Computed values

## beta-Ga2O3 (010) (clean surface), surface Ga atom (bonded to 4 O; 0.1 Å below the adsorbate-free surface's top heavy atom; one of 2 alike) beside reacted SiHMe3 (split into C3H9Si (on O) and H (on Ga)), coverage 0.73 per nm²
HSE06 ΔSCF on r2SCAN+rVV10 geometries results
remark: its lab check passed, but had no case like this; the surface is metastable, as it has a lower form; its calibration, in a metal, may not carry over; other products may be lower
Ga 2p3/2 core-level binding energy (CLBE, from the surface's pre-adsorption vacuum level, aligned to one measured peak): 1123.27 eV